DFT results

| crystal | symmetry | case | method | remark | result |
|---|---|---|---|---|---|
| Si vacancy with added H near the interface of pseudomorphic Si0.75Ge0.25 on Si(001) | - | at a depth of 3.4 Å in the Si from interface 1 | HSE06 | one site in one model | net spin magnetic moment in charge state 0 1 μB; H–Si bond length, the shortest bond of the H atom, in charge state 0 1.487 Å; IAO charge of the H atom, charge state 0 -0.09 e; largest Hirshfeld atomic magnetic moment, on Si, in charge state 0 0.47 μB |
| NbC | No. 225 | Ag hopping between interstitial positions | RPBE on r2SCAN geometries | not checked against measurements; the ideal crystal is unstable in this method | migration barrier in all three dimensions 3.29 eV; highest saddle-point energy along the Ag diffusion path relative to bulk Ag 11.91 eV; E$_{int}$ − E$_{min}$, with E$_{int}$ for the true interstitial and E$_{min}$ for the lowest-energy form, on a host site 1.48 eV; diffusion barrier between interstitial sites, excluding paths that rest on a host atom's site 1.80 eV |
| ZrO$_2$ in the tetragonal P42/nmc structure with Ho replacing 18.8% of the cations, charge-balanced by vacancies on 4.69% of the O sites | - | relaxed lattice parameters and positions (zero stress), one Zr$_{26}$Ho$_6$O$_{61}$ SQS, no configurational averaging | r2SCAN+rVV10 | nearer to cubic than to tetragonal | cell volume per cation 34.01 Å³ |
| Ge(100)-(2×1), with one OH and one H on each dimer, and every OH on the same side of the row | - | surface Ge atom (bonded to 3 Ge, and to Cl of the adsorbate; 1.7 Å below the adsorbate-free surface's top heavy atom) beside reacted Cl2 (split into Cl (on Ge) and Cl (with no bond to the surface)), coverage 0.78 per nm² | r2SCAN+rVV10 | other products may be lower | shortest Ge–Ge bond 2.44 Å; Ge-Ge bond length (max) 2.55 Å; Ge(surface)-Cl(adsorbate) bond distance 2.22 Å |
| bare W(110) surface | - | C atom (bonded to 3 H and C; one of 4 alike) of intact adsorbed SiH3(NiPr2), at a coverage of 0.88/nm² | r2SCAN on r2SCAN+rVV10 geometries | partly dissociated, with a bond stretched by over 18%; at best metastable, as a reacted form is lower; the hole is probably overscreened in this small cell | final-state Bader charge of C, including the core-hole charge -1.10 e; increase in the adsorbate's Bader electron population with the core hole (an overestimate of the charge transfer) 0.39 |
| silicon dangling bond bonded to three N with B substituted for the silicon atom, near the interface of Si$_3$N$_4$ on the polar faces of GaN | - | interface 2, GaN (000$\bar{1}$) (N face)/amorphous Si$_3$N$_4$, d = 5.1 Å into the Si$_3$N$_4$ | HSE06 | one site in one model | net spin magnetic moment in charge state 0 0.00 μB; B–N bond length, the shortest bond of the B atom, in charge state 0 1.426 Å; IAO charge of the B atom, charge state 0 0.40 e |
| fully NH-covered TiN(111), with NH on the N sites that continue the bulk lattice | - | Al atom (in C4H10AlO; bonded to O and C, and to 2 N of the surface) of the adsorbed product of the step N-H* + AlMe2(OiPr) → N-AlMe(OiPr)* + CH4, at a coverage of 1.08/nm² | r2SCAN+rVV10 | an idealized termination; the product may have lower forms | r(Al-O) 1.76 Å; r(Al-C) 1.99 Å; shortest adsorbate–surface Al–N distance 1.88 Å; distance from Al to the farthest surface N atom bonded to it 2.00 Å; height above the topmost non-hydrogen atom of the adsorbate-free surface 1.5 Å |
| anatase TiO$_2$ | - | pair made of substitutional F on the O site and substitutional Mg on the Ti site ($\mathrm{F_{O}}$–$\mathrm{Mg_{Ti}}$), net charge 0, spin state S = 1/2, defect symmetry ~C2v | DD-PBE0 on HSE06 geometries | this charge is never the stable one | sum of F atomic spin populations 0.00 electrons; sum of Mg atomic spin populations 0.00 electrons; sum of O atomic spin populations 1.06 electrons; sum of Ti atomic spin populations -0.06 electrons |
| monoclinic HfO$_2$ | No. 14 | pair made of substitutional Al on the Hf site and substitutional Sc on the Hf site ($\mathrm{Al_{Hf}}$–$\mathrm{Sc_{Hf}}$), charge -1, spin 1/2, about C1 symmetry, nucleus: Hf with 7 O at 2.03 to 2.29 Å, 2.12 Å from the atom with the most spin | r2SCAN on HSE06 geometries | this charge is never the stable one; the isotropic part lacks core polarization | isotropic hyperfine coupling constant of ¹⁷⁷Hf -20.9 MHz; axial part (A∥ − A$_{iso}$)/2 of the ¹⁷⁷Hf hyperfine tensor 0.75 MHz |
| vapor-phase conversion of CuI into CuH(OH)I via H$_2$O oxidative addition | - | - | ωB97M-V//ωB97X-D3(BJ) | this method missed its lab check on transition metals' reaction enthalpies; a species has a lower, rearranged form; a species is a high-lying triplet, not what would really form | H(products) − H(reactants) at 298 K 254.1 kJ mol⁻¹; free enthalpy of reaction Δ$_r$G at 100 °C and 1 bar 291.4 kJ mol⁻¹; free enthalpy of reaction Δ$_r$G at 200 °C and 1 bar 301.4 kJ mol⁻¹; free enthalpy of reaction Δ$_r$G at 300 °C and 1 bar 311.1 kJ mol⁻¹; free enthalpy of reaction Δ$_r$G at 400 °C and 1 bar 320.6 kJ mol⁻¹ |
| atomic Cl on the ferromagnetic Ni(111) surface | - | 2.1 Cl atoms/nm², most stable site | rev-vdW-DF2 | - | maximum relaxation distance of any host atom 0.07 Å; elastic strain energy stored in the host lattice 0.07 eV |
| Nb$_3$B$_4$ | No. 71 | - | HSE06 | not checked against measurements | Sharvin conductance per unit area through the (111) plane 0.719 ×10¹⁵ S/m²; mean ballistic G/A, averaged over all planes 0.702 ×10¹⁵ S/m² |